silicon (001)-2x1 passivated with hydrogen except at the sites involved, reaction GeH3SiH3(g) → GeH2SiH3* + H* (dissociative adsorption) at the two atoms of one dimer (bare Si and bare Si), 2.36 nm² cell by rev-vdW-DF2//r2SCAN+rVV10 (remark: not checked against measurements) => initial-state adsorption energy ΔE$_{ads}$ (negative if energetically favourable) -0.51 eV, reaction energy ΔE (separated reactants → product) -2.49 eV
α-cristobalite SiO2(101) with 4.9 single silanols per nm², reaction O-ZnMe* + O3 → O-Zn(OOOMe)* (oxidant's insertion; following O-H* + ZnMe2 → O-ZnMe* + CH4; the grafted Zn is bonded to one O of the surface), 1.63 nm² cell by HSE06-D3(BJ)//r2SCAN+rVV10 (remark: not checked against measurements; its electronic state is in doubt; the surface has already gained unpaired spins) => binding energy before reaction (negative if bound) -0.63 eV
clean InN(11-20), reaction AlCl3(g) → AlCl2* + Cl* (dissociative adsorption; AlCl2 goes to the In atom and Cl to the N atom) at two bonded surface atoms (bare In and bare N), 1.40 nm² cell by r2SCAN+rVV10 (remark: not checked against measurements) => binding energy before reaction (negative if bound) -3.91 eV, reaction energy from separated reactants to product -0.96 eV
hydrogen-terminated germanium (110) with one Ge-H bond per top-layer atom, etch step (*Ge)(*GeH)2Ge• + CH2F2(g) → (*Ge)(*GeH)2GeF + CH2F(g) (the dangling bond taking F from CH2F2), 1.36 nm² cell by HSE06-D3(BJ)//r2SCAN+rVV10 with a ωB97M-V cluster correction (remark: not checked against measurements) => binding energy of the reactant to the surface (negative if bound) -0.15 eV, energy of the separated products relative to the separated reactants 0.38 eV, energy change on forming the adsorbed products from the separated reactants 0.26 eV, desorption energy E$_{des}$ of the volatile product 0.12 eV
amorphous Al2O3 with 7.2 F per nm², ligand transfer F* + SiBr4 → Br* + SiFBr3, which hands Br to a top Al atom (originally bonded to 2 O and 2 F), 1.11 nm² cell by HSE06-D3(BJ)//r2SCAN+rVV10 (remark: not checked against measurements; one patch of a glass that a learned potential made; the surface is metastable, as it has a lower form) => initial-state adsorption energy E$_{ads}$ (negative values indicate binding) -0.85 eV, net reaction energy including product desorption, relative to the separated reactants -0.31 eV, energy of the adsorbed product state with respect to the separated reactants -0.85 eV, ΔE$_{des}$ of the gaseous product 0.54 eV
amorphous Si$_3$N$_4$ surface with 4.3 F/nm² and 4.3 NH/nm², etch step (*N)3SiF + CF4(g) → (*N)2SiF2 + *N(CF3) (CF4 breaking the Si-N back bond), at the Si that starts bonded to F at 1.58, N at 1.73, N at 1.77 and N at 1.80 Å, whose 1.73 Å bond breaks, 1.16 nm² cell by HSE06-D3(BJ)//r2SCAN+rVV10 (remark: not checked against measurements; one patch of a glass that a learned potential made; one site of one small amorphous model; the surface is metastable, as it has a lower form) => binding energy of the reactant to the surface (negative if bound) -0.23 eV, reaction energy ΔE at the best site identified (product minus isolated reactants) -0.73 eV
adsorbate-free In$_{0.5}$Ga$_{0.5}$As(110), etch step *In + *AsH2 + HF(g) → *In-F + AsH3(g) (HF turning AsH2 into AsH3, with its F going to In; once the site has reacted with 2 HF), 1.46 nm² cell by rev-vdW-DF2//r2SCAN+rVV10 (remark: not checked against measurements; the alloy is an ordered stand-in) => binding energy of the reactant to the surface (negative if bound) -0.48 eV, energy of the separated products relative to the separated reactants 0.09 eV, energy change on forming the adsorbed products from the separated reactants -0.71 eV, desorption energy E$_{des}$ of the volatile product 0.80 eV
(110) CuCl surface, ligand transfer Cl* + HBr → Br* + HCl, which hands Br to a top Cu atom (originally bonded to 3 Cl), 1.60 nm² cell by RPBE//r2SCAN+rVV10 (remark: not checked against measurements; the whole slab distorted, so it may not be the real surface) => initial-state adsorption energy E$_{ads}$ (negative values indicate binding) 0.17 eV, net reaction energy including product desorption, relative to the separated reactants -0.23 eV, energy of the adsorbed product state with respect to the separated reactants -0.07 eV, ΔE$_{des}$ of the gaseous product -0.15 eV
Si$_{0.5}$Ge$_{0.5}$(100) 2×1 with a single Cl bonded to each dimer atom, etch step Cl(g) → Cl (on its neighbour Si), with none of the surface's bonds parted (the first reaction of Cl• near the Si-Si back bond of (*Ge)(*GeCl)(*Si)SiCl), 1.22 nm² cell by RPBE//r2SCAN+rVV10 (remark: not checked against measurements; one random arrangement of the alloy; without the halogen atom's spin-orbit coupling) => initial-state adsorption energy E$_{ads}$ (negative values indicate binding) -0.13 eV
bare GaN(11$\bar{2}$0), reaction Mg(C5H5)2(g) → MgC5H5* + C5H5* (dissociative adsorption; MgC5H5 goes to the Ga atom and C5H5 to the N atom) at two bonded surface atoms (bare Ga and bare N), 1.14 nm² cell by rev-vdW-DF2//r2SCAN+rVV10 (remark: not checked against measurements) => binding energy before reaction (negative if bound) -1.31 eV